DFT results

When pseudomorphic Fe/Pt(111) (2 atomic layers) is calculated with r2SCAN+rVV10 (remark: the slab's magnetism may be an artefact), the Φ is 4.31 eV, the shortest interfacial bond length to substrate Pt is 2.60 Å, the QTAIM (Bader) charge per atom of the first layer is 0.38 e, the absolute Hirshfeld spin moment per atom of the top layer is 3.06 μ_B and the d-band centre of the outermost atomic layer, referenced to the Fermi energy is -1.31 eV.

When N(CH$_3$)$_2$-covered W(110) (in-plane cell area 1.14 nm²) is calculated with rev-vdW-DF2, the work function at an adsorbate density of 0.9 nm⁻² is 4.37 eV, the average Bader charge per adsorbate at a coverage of 0.9 nm⁻² is -0.52 e, the work function at an adsorbate density of 1.8 nm⁻² is 3.88 eV, the average Bader charge per adsorbate at a coverage of 1.8 nm⁻² is -0.55 e, the work function at an adsorbate density of 2.6 nm⁻² is 3.53 eV and the average Bader charge per adsorbate at a coverage of 2.6 nm⁻² is -0.57 e.

When initially bare CoSi2(111), ending in a Si-Co-Si trilayer, after adsorbing 8.2 H per nm² (surface area of 1.10 nm² per cell) is calculated with rev-vdW-DF2//r2SCAN+rVV10, the Φ is 4.41 eV and the Φ(modified) − Φ(unmodified) is -0.89 eV.

We ran r2SCAN+rVV10 on free-standing graphene with a divacancy rebuilt as three pentagons and three heptagons (70 atoms per periodic cell of the layer) and found that its work function is 4.74 eV.

When CHC on Si-terminated t-WSi$_2$(112) (in-plane cell area 1.24 nm²) is calculated with rev-vdW-DF2 (remark: the surface itself rearranges; a forced packing, past saturation), the work function at an adsorbate density of 13.7 nm⁻² is 3.19 eV, the average Bader charge per adsorbate at a coverage of 13.7 nm⁻² is -1.61 e, the work function at an adsorbate density of 14.5 nm⁻² is 3.27 eV and the average Bader charge per adsorbate at a coverage of 14.5 nm⁻² is -1.39 e.

We ran rev-vdW-DF2 on an adlayer of atomic P on Si-terminated hexagonal MoSi2(10-11) (1.07 nm² cell) (remark: the surface itself rearranges) and found that its work function at an adsorbate density of 7.5 nm⁻² is 4.99 eV, its average Bader charge per adsorbate at a coverage of 7.5 nm⁻² is -0.69 e, its work function at an adsorbate density of 9.4 nm⁻² is 4.98 eV, its average Bader charge per adsorbate at a coverage of 9.4 nm⁻² is -0.67 e, its work function at an adsorbate density of 11.2 nm⁻² is 4.83 eV and its average Bader charge per adsorbate at a coverage of 11.2 nm⁻² is -0.59 e.

We ran DFT (r2SCAN) on a free-standing 0.67 nm thick (010) film of NiSi [Pnma] (4 atomic layers, with 3.5 N atoms/nm² adsorbed in an ordered layer on the top face) (remark: this method missed its lab check on elements' work functions) and found that its work function Φ averaged over both faces is 4.77 eV.

We ran rev-vdW-DF2 on an adlayer of MeCp on Al/Sc-terminated Al3Sc(111) (in-plane cell area 1.16 nm²) (remark: a forced packing, past saturation) and found that its work function at an adsorbate density of 4.3 nm⁻² is 3.98 eV and its average Bader charge per adsorbate at a coverage of 4.3 nm⁻² is -0.67 e.

When an iron film strained to the in-plane lattice constant of bare MgO(100) (2 atomic layers) is calculated with r2SCAN+rVV10, the Φ is 3.59 eV, the shortest interfacial bond length to substrate O is 2.08 Å, the QTAIM (Bader) charge per atom of the first layer is -0.01 e, the absolute Hirshfeld spin moment per atom of the top layer is 3.01 μ_B and the d-band centre of the outermost atomic layer, referenced to the Fermi energy is -1.21 eV.

We ran PBEsol on rescaled r2SCAN geometries on a suspended (110)-oriented film, 0.25 nm in thickness, of copper (Cu) [Fm$\bar{3}$m, No. 225] (2 monolayers) (remark: this method missed its lab check on elements' work functions) and found that its work function Φ is 4.44 eV.

When a tantalum film strained to the in-plane lattice constant of bare MgO(100) (2 atomic layers) is calculated with r2SCAN+rVV10, the Φ is 4.86 eV, the shortest interfacial bond length to substrate O is 2.37 Å, the QTAIM (Bader) charge per atom of the first layer is 0.01 e, the absolute Hirshfeld spin moment per atom of the top layer is 0.00 μ_B and the d-band centre of the outermost atomic layer, referenced to the Fermi energy is 1.00 eV.

When a molybdenum film strained to the in-plane lattice constant of bare TaC(100) (1-monolayer film) is calculated with r2SCAN+rVV10, the Φ is 3.84 eV, the shortest interfacial bond length to substrate C is 1.97 Å, the QTAIM (Bader) charge per atom of the first layer is 0.14 e, the absolute Hirshfeld spin moment per atom of the top layer is 0.00 μ_B and the d-band centre of the outermost atomic layer, referenced to the Fermi energy is 0.00 eV.

When an adlayer of CH3O on Mo(321) (1.11 nm² cell) is calculated with rev-vdW-DF2, the work function at an adsorbate density of 0.9 nm⁻² is 4.14 eV, the average Bader charge per adsorbate at a coverage of 0.9 nm⁻² is -0.60 e, the work function at an adsorbate density of 3.6 nm⁻² is 3.54 eV, the average Bader charge per adsorbate at a coverage of 3.6 nm⁻² is -0.60 e, the work function at an adsorbate density of 5.4 nm⁻² is 3.30 eV and the average Bader charge per adsorbate at a coverage of 5.4 nm⁻² is -0.58 e.

When Al(CH$_3$)-covered Ru(0001) (in-plane cell area 1.02 nm²) is calculated with rev-vdW-DF2 (remark: at best metastable in rev-vdW-DF2; a forced packing, past saturation), the work function at an adsorbate density of 12.8 nm⁻² is 3.64 eV, the average Bader charge per adsorbate at a coverage of 12.8 nm⁻² is 1.03 e, the work function at an adsorbate density of 13.8 nm⁻² is 3.76 eV and the average Bader charge per adsorbate at a coverage of 13.8 nm⁻² is 0.89 e.

When a NH$_2$ overlayer on the Si-terminated (011) face of PtSi (b < a < c axis setting) (in-plane cell area 1.58 nm²) is calculated with rev-vdW-DF2 (remark: the surface itself rearranges; at best metastable in rev-vdW-DF2; may be far too high, as forms that rebuild the surface were set aside), the work function at an adsorbate density of 12.7 nm⁻² is 3.01 eV, the average Bader charge per adsorbate at a coverage of 12.7 nm⁻² is -0.65 e, the work function at an adsorbate density of 13.3 nm⁻² is 3.27 eV and the average Bader charge per adsorbate at a coverage of 13.3 nm⁻² is -0.55 e.

When a suspended (100)-oriented film, 1.16 nm in thickness, of tantalum (Ta) [Im$\bar{3}$m, No. 229] (7 monolayers) is calculated with PBEsol on rescaled r2SCAN geometries (remark: this method missed its lab check on elements' work functions), the work function Φ is 3.90 eV.

We ran rev-vdW-DF2//r2SCAN+rVV10 on the Pt(111) surface carrying 7.5 adsorbed hydrogen atoms per nm², with no termination before adsorption (surface area of 0.80 nm² per cell) (remark: r2SCAN+rVV10 missed its lab check on level shifts; r2SCAN+rVV10's magnetism here may be an artefact) and found that its Φ is 5.62 eV and its Φ(modified) − Φ(unmodified) is -0.31 eV.

When an adlayer of atomic O on Sc/Si-terminated ScSi(010) (axes c < a < b) (1.16 nm² cell) is calculated with rev-vdW-DF2 (remark: the surface itself rearranges; the program warned about an electronic state; may be far too high, as forms that rebuild the surface were set aside), the work function at an adsorbate density of 15.5 nm⁻² is 4.18 eV and the average Bader charge per adsorbate at a coverage of 15.5 nm⁻² is -1.47 e.

When CH$_2$CHCHCH$_2$-covered Rh(211) (in-plane cell area 1.07 nm²) is calculated with rev-vdW-DF2, the work function at an adsorbate density of 0.9 nm⁻² is 4.53 eV, the average Bader charge per adsorbate at a coverage of 0.9 nm⁻² is -0.13 e, the work function at an adsorbate density of 1.9 nm⁻² is 4.19 eV, the average Bader charge per adsorbate at a coverage of 1.9 nm⁻² is -0.17 e, the work function at an adsorbate density of 2.8 nm⁻² is 4.20 eV and the average Bader charge per adsorbate at a coverage of 2.8 nm⁻² is -0.23 e.

When a suspended (100)-oriented film, 0.77 nm in thickness, of iridium (Ir) [Fm$\bar{3}$m, No. 225] (4 atomic planes, ordered array of 6.7 Cl adatoms per nm² on the upper surface) is calculated with PBEsol on rescaled r2SCAN geometries (remark: this method missed its lab check on elements' work functions), the work function Φ averaged over both faces is 5.48 eV.

When an adsorbate layer of CO on NiSi$_2$(111) with Si termination (in-plane cell area 1.15 nm²) is calculated with rev-vdW-DF2, the work function at an adsorbate density of 0.9 nm⁻² is 4.73 eV, the average Bader charge per adsorbate at a coverage of 0.9 nm⁻² is -0.50 e, the work function at an adsorbate density of 3.5 nm⁻² is 5.11 eV, the average Bader charge per adsorbate at a coverage of 3.5 nm⁻² is -0.60 e, the work function at an adsorbate density of 5.2 nm⁻² is 5.04 eV and the average Bader charge per adsorbate at a coverage of 5.2 nm⁻² is -0.58 e.

We ran RPBE on rescaled r2SCAN geometries on a suspended (110)-oriented film, 1.48 nm in thickness, of Al1 Ir1 [Pm$\bar{3}$m, No. 221] (7 monolayers) (remark: this method missed its lab check on elements' work functions) and found that its work function Φ is 4.91 eV.

We ran rev-vdW-DF2 on O adatoms on the Ni-terminated (100) surface of δ-Ni$_2$Si (axes b < a < c) (in-plane cell area 1.05 nm²) (remark: the surface itself rearranges; at best metastable in rev-vdW-DF2; may be far too high, as forms that rebuild the surface were set aside) and found that its work function at an adsorbate density of 11.5 nm⁻² is 6.88 eV, its average Bader charge per adsorbate at a coverage of 11.5 nm⁻² is -1.38 e, its work function at an adsorbate density of 15.3 nm⁻² is 7.12 eV and its average Bader charge per adsorbate at a coverage of 15.3 nm⁻² is -1.33 e.

When a free-standing [100] NW (diameter 1.84 nm) of rhodium aluminide (RhAl) [Pm$\bar{3}$m, No. 221] (modeled as a periodic Al$_{30}$Rh$_{30}$ cell of 60 atoms) is calculated with PBEsol on rescaled r2SCAN geometries (remark: this method missed its lab check on elements' work functions), the work function Φ is 4.25 eV.

We ran rev-vdW-DF2 on the CH adlayer on the Mo/N-terminated β-Mo$_2$N(001) surface (in-plane cell area 1.08 nm²) and found that its work function at an adsorbate density of 0.9 nm⁻² is 4.10 eV, its average Bader charge per adsorbate at a coverage of 0.9 nm⁻² is -1.00 e, its work function at an adsorbate density of 3.7 nm⁻² is 3.82 eV, its average Bader charge per adsorbate at a coverage of 3.7 nm⁻² is -1.05 e, its work function at an adsorbate density of 5.6 nm⁻² is 3.65 eV and its average Bader charge per adsorbate at a coverage of 5.6 nm⁻² is -1.08 e.

We ran r2SCAN+rVV10 on initially bare cubic TaN(100), after replacing 7.8 N per nm² by O (surface area of 0.77 nm² per cell) (remark: a rebuilt layer, which a real surface needn't reach; the starting surface has a lower form) and found that its Φ is 5.30 eV and its Φ(modified) − Φ(unmodified) is 2.18 eV.

When pseudomorphic Mo on Au(111) (1 monolayer) is calculated with r2SCAN+rVV10, the Φ is 5.46 eV, the shortest interfacial bond length to substrate Au is 2.79 Å, the QTAIM (Bader) charge per atom of the first layer is 0.31 e, the absolute Hirshfeld spin moment per atom of the top layer is 0.00 μ_B and the d-band centre of the outermost atomic layer, referenced to the Fermi energy is -0.12 eV.

When a free-standing 0.23 nm thick (111) film of Al [Fm-3m] (1 atomic layer) is calculated with PBEsol on rescaled r2SCAN geometries (remark: this method missed its lab check on elements' work functions), the work function Φ is 4.41 eV.

When the CH$_3$ adlayer on the Si-terminated ZrSi$_2$(021) surface (c < a < b) (in-plane cell area 0.92 nm²) is calculated with rev-vdW-DF2 (remark: the surface itself rearranges), the work function at an adsorbate density of 8.7 nm⁻² is 3.17 eV and the average Bader charge per adsorbate at a coverage of 8.7 nm⁻² is -0.70 e.

We ran RPBE on rescaled r2SCAN geometries on a free-standing 0.42 nm diameter [110] nanowire of NbP [I41md] (4 atoms per repeat, as Nb2P2) (remark: this method missed its lab check on elements' work functions; the relaxation wasn't fully converged) and found that its work function Φ is 4.28 eV.

When pseudomorphic V/Al(111) (3 atomic layers) is calculated with r2SCAN+rVV10, the Φ is 3.85 eV, the shortest interfacial bond length to substrate Al is 2.68 Å, the absolute Hirshfeld spin moment per atom of the top layer is 2.04 μ_B and the d-band centre of the outermost atomic layer, referenced to the Fermi energy is 0.68 eV.

When pseudomorphic Mg/Ti(0001) (1-monolayer film) is calculated with r2SCAN+rVV10 (remark: the slab's magnetism may be an artefact), the Φ is 4.38 eV, the shortest interfacial bond length to substrate Ti is 3.11 Å and the absolute Hirshfeld spin moment per atom of the top layer is 0.14 μ_B.